Simulation summary

| Crystal | Space group | Method | Result |
|---|---|---|---|
| Ni9Ga2Ge | P-3m1 | HSE06 | theoretical energy gap 0.00 eV |
| TaCu | P4/mmm | WC | N(E) within ~0.2 eV of EF 0.856 states/eV per atom; ⟨vF⟩ 5.136 10⁵ m/s; direction-averaged ωp 7.069 eV; basal-plane Drude plasma energy ħω_p 7.940 eV; c-axis Drude plasma frequency 4.882 eV; orientationally averaged ρλ figure of merit 6.200 10⁻¹⁶ Ω m² |